* clean Cu₂O(111) surface, ordered monolayer of the carboxylic acid C11H5F17O2 (R-COOH → RCOO* + H*, R = 1H,1H,2H,2H-perfluorodecyl, H* on a surface anion), molecular coverage 2.15 nm⁻², 2 per periodic cell: optB88-vdW on rev-vdW-DF2 geometries (remark: not checked against measurements; a non-stoichiometric surface may be more stable; protons moved, so the layer isn't quite the equation's product; includes a rearrangement of the surface) reaction energy per molecule relative to the uncoated surface and gas-phase molecules (negative = favorable) -2.62 eV